Simulation summary

Q: What does hybrid DFT (HSE06) give for Si_Ge in Sc5Ge2Te2 (Cmce, #64) (1 in 8)?
A: The electronic density of states near the Fermi level (within about 0.4 eV) is 0.632 states/eV per atom.

Q: What does r2SCAN+SOC give for Ni7GeSb2P2 (I4/mmm, #139)?
A: The electronic density of states near the Fermi level (within about 0.4 eV) is 0.422 states/eV per atom.

Q: What does r2SCAN+SOC give for the titanium niobium gallium carbide TiNbGaC (P-6m2, #187)?
A: The electronic density of states near the Fermi level (within about 0.4 eV) is 0.312 states/eV per atom.

Task: estimate the DFT (r2SCAN) result for ScMo2Al4 (I4/mmm).
Answer: formation energy per atom -0.41 eV/atom

Task: estimate the DFT (r2SCAN) result for Co substituting for Ni in ZrNi2Si2 (I4/mmm) (1 in 10).
Answer: substitution energy 0.24 eV

Task: estimate the DFT (r2SCAN) result for a neutral B interstitial in Ti2Hf2MoC5 (R-3m) (40-atom cell).
Answer: electronic density of states near the Fermi level (within about 0.4 eV) 0.260 states/eV per atom

Task: estimate the r2SCAN+D3(BJ) result for TiSnS3Se (Cm, #8).
Answer: electronic density of states near the Fermi level (within about 0.2 eV) 0.157 states/eV per atom

Q: What does PBEsol+D3(BJ) give for V_P× (site 4 of 7) in indium gallium aluminum phosphide In2Ga2Al3P7 (R3m, #160) (42-atom cell) (remark: doubtful)?
A: The net magnetic moment of the simulation cell (spin only) is 0.321 μB and the largest local magnetic moment (spin contribution) is 0.038 μB.